Computed values

## SnSi4C5 in Cm, B substituting for C (site 5 of 5), 1 in 15
PW91 results
remark: doubtful: it includes the strain energy of another functional's geometry
substitution energy: 1.7 eV

## monoclinic Hg2ZnTe3 in C2, Al_{Hg}, substitution level 1/8
DFT (r2SCAN) results
remark: doubtful: it includes the strain energy of another functional's geometry
substitution energy: 0.2 eV

## orthorhombic CdCuGe in Ima2, As_{Ge}, substitution level 1/8
DFT-PBE results
remark: doubtful: it includes the strain energy of another functional's geometry
substitution energy: -0.1 eV

## orthorhombic ordered Ge1.5Si1.5N4 in Imm2, B_{Si} (6-fold site), substitution level 1/6
PET-OMat-S+D3(BJ) (machine-learned potential) results
substitution energy: 3.4 eV

## monoclinic HfSSe in P2_1/m, Te_{S}, substitution level 1/8
DFT (LDA) results
remark: doubtful: it includes the strain energy of another functional's geometry
substitution energy: 1.6 eV

## Cd4Se3Te in P3m1, I substituting for Se (site 1 of 3), under +2.4% of biaxial strain in the (0001) plane, 1 in 12
DFT-PBE results
substitution energy: 0.5 eV

## rhombohedral NaNbWO6 in R3, Mo_{W}, substitution level 1/4
optB88-vdW results
remark: doubtful: it includes the strain energy of another functional's geometry
substitution energy: 1.1 eV

## SnGe7Se8 in Cm, Bi substituting for Se (site 6 of 6), 1 in 16
r2SCAN+rVV10 results
substitution energy: 1.9 eV

## famatinite-type Cu3AsSe4, Zn_{Cu} (site 1 of 2), substitution level 1/12
PW91 results
remark: doubtful: it includes the strain energy of another functional's geometry
substitution energy: -0.9 eV

## trigonal Sn2Ge3Si7 in P3m1, Sb_{Sn} (next to 4 Si), substitution level 1/6
PET-OMAD-S (machine-learned potential) results
substitution energy: 0.3 eV

## rhombohedral ordered Ge0.875Si0.125 in R3, B_{Si}, substitution level 1/4
DFT-PBE results
remark: doubtful: it includes the strain energy of another functional's geometry
substitution energy: 0.7 eV

## CoPdSi in P-62m, Ge substituting for Si (next to 6 Co and 3 Pd), 1 in 9
DFT (r2SCAN) results
remark: doubtful: it includes the strain energy of another functional's geometry
substitution energy: 1.0 eV

## SnSiO4 in Cmmm, Sb substituting for Sn, 1 in 4
AM05 results
remark: doubtful: it includes the strain energy of another functional's geometry
substitution energy: 2.2 eV

## rhombohedral ordered ScIn0.5Ga0.5O3 in R3, Cd_{Ga}, substitution level 1/4
SevenNet-0 (machine-learned potential) results
substitution energy: 3.0 eV

## hexagonal Mo3InSe3 in P6_3/m, Bi_{In}, substitution level 1/4
DFT (LDA) results
substitution energy: 1.5 eV

## monoclinic K3GaO3 in C2/m, Ba_{K} (6-fold site), substitution level 1/12
DFT (r2SCAN) results
remark: doubtful: it includes the strain energy of another functional's geometry
substitution energy: 0.1 eV

## hexagonal Mg17La2 in P6_3/mmc, Cd_{Mg} (12-fold site), substitution level 1/34
PET-OMAD-S (machine-learned potential) results
substitution energy: -0.4 eV

## zinc-blende TaC, B_{C}, substitution level 1/16
PET-MAD-S 1.6 (machine-learned potential) results
substitution energy: 1.2 eV

## monoclinic ordered CdS0.4Se0.2Te0.4 in Cm, I_{S} (site 2 of 2), substitution level 1/6
DFT-PBEsol results
substitution energy: 0.7 eV

## trigonal HfZr2S5Se in P3m1, As_{Se}, substitution level 1/4
vdW-DF-C09 results
remark: doubtful: it includes the strain energy of another functional's geometry
substitution energy: 2.1 eV

## rhombohedral AlBSb2 in R3m, Si_{B}, substitution level 1/7
DFT (LDA) results
substitution energy: -0.5 eV

## monoclinic ordered Ga0.875Al0.125N in Cm, P_{N} (site 2 of 6), substitution level 1/24
PET-OMat-S (machine-learned potential) results
substitution energy: 2.2 eV

## zinc-blende CdTe, Mn_{Cd}, substitution level 1/16
DFT-PBEsol results
substitution energy: 0.9 eV

## rhombohedral ordered KO3Br0.5Cl0.5 in R3m, Se_{Cl}, substitution level 1/4
r2SCAN+rVV10 results
substitution energy: -1.6 eV